Computed values

According to DFT (PBE), orthorhombic GaPtSc (#62) has a formation enthalpy of -1.06 eV per atom.
According to r2SCAN+rVV10, triclinic AlTlSi2Te5 (#1) has a formation enthalpy of -0.15 eV per atom.
At the DFT (r2SCAN) level, CaGa2O4 (P21/c) shows a formation enthalpy of -2.46 eV per atom.
At the DFT (r2SCAN) level, ZrH (R-3m) shows a formation enthalpy of -0.40 eV per atom.
In the lab, NiTe (NiAs type, P63/mmc) shows a formation enthalpy of -37.6 kJ/mol (298 K). According to r2SCAN+rVV10, NiTe (R-3m) has a formation enthalpy of -0.18 eV per atom.
At the DFT (r2SCAN) level, trigonal HgPdMg (#164) shows a formation enthalpy of -0.39 eV per atom.
At the DFT (r2SCAN) level, CsCuHgS2 (I-4m2) shows a formation enthalpy of -0.57 eV per atom.
According to DFT (r2SCAN), Ba2Mo5O8N (P4/mmm) has a formation enthalpy of -2.11 eV per atom.